Simulation summary

BaSr2CaTe4 in P2/m by r²SCAN+rVV10 -> highest phonon frequency 185 cm-1, highest longitudinal phonon frequency at gamma 185 cm-1, mean phonon frequency 98 cm-1, Debye temperature of the mean phonon frequency 189 K, widest phonon gap 0 cm-1, zero point energy 18.3 meV/atom